Computed values

Q: What does r2SCAN+rVV10 give for CuPO4 (space group Cc, monoclinic)?
A: The heat of formation is -1.58 eV per atom.

Task: estimate the r²SCAN result for La5Ag4Al (space group P4/mmm, tetragonal).
Answer: heat of formation -0.29 eV per atom